{"compound": "cubic Ga3AlN4", "space_group": "P-43m, no. 215", "system": "+2.4% biaxial strain in the (001) plane", "measured": "Al0.25Ga0.75N (alloy): optical gap 4.2 eV (film, nanostructure, 10 K, approximate absorption edge, waveguide layer in GaN quantum dot heterostructure, photoluminescence excitation)", "method": "PBEsol", "theoretical band gap [eV]": 2.0}
{"compound": "tetragonal MgAl2GeN4", "space_group": "I-42m, no. 121", "method": "PET-MAD-S 1.6 (machine-learned potential)", "wavenumber of the lowest-lying optical phonon at the Brillouin zone centre (negative if imaginary) [1/cm]": 292.2}
{"compound": "trigonal LiSnAs", "space_group": "P3m1, no. 156", "system": "on the lattice of LiSnP", "method": "r²SCAN+rVV10", "average nearest-neighbour interatomic distance [Å]": 2.647, "average nearest-neighbor distance at the 6-coordinate As site [Å]": 2.648}
{"compound": "trigonal V2Ru", "space_group": "P-3m1, no. 164", "method": "MACE-MPA-0 (machine-learned potential)", "formation energy from the elements [eV/atom]": -0.3}
{"compound": "FeB-type HfSi", "system": "at 7.5 GPa", "method": "PBEsol", "remark": "without LO-TO splitting", "ω_max(Γ) [1/cm]": 444}
{"compound": "tetragonal FeCo2NiN", "space_group": "P4/mmm, no. 123", "system": "on the lattice of FeCo2PdN", "method": "SevenNet-0 (machine-learned potential)", "wavenumber of the lowest-lying optical phonon at the Brillouin zone centre (negative if imaginary) [1/cm]": 66.14}
{"compound": "orthorhombic Mg5Se3Te2", "space_group": "Imm2, no. 44", "method": "PET-MAD-S 1.6 (machine-learned potential)", "atomic volume [Å^3/atom]": 29}
{"compound": "cubic Mg3HgTe4", "space_group": "P-43m, no. 215", "system": "at 2 GPa", "method": "PBEsol", "remark": "without LO-TO splitting", "ω_max(Γ) [1/cm]": 281}
{"compound": "rhombohedral LaLuP2", "space_group": "R-3m, no. 166", "method": "PET-OMAD-S (machine-learned potential)", "Voigt–Reuss–Hill shear modulus [GPa]": 29.13, "polycrystalline Young's modulus (Hill) [GPa]": 77.20, "elastic constant C11 [GPa]": 109.4, "elastic constant C12 [GPa]": 48.09, "elastic constant C13 [GPa]": 63.58, "elastic constant C33 [GPa]": 92.86}
{"compound": "hexagonal WHf3Se8", "space_group": "P-6m2, no. 187", "system": "on the lattice of WHf3S8", "method": "rVV10", "remark": "without LO-TO splitting", "ω_max(Γ) [1/cm]": 268}
{"compound": "Cu2Ga", "space_group": "P-3m1", "method": "HSE06", "atomic volume [Å^3/atom]": 13}
{"compound": "trigonal PdAuCuSn2", "space_group": "P3m1, no. 156", "method": "HSE06", "bulk modulus B_0 [GPa]": 101}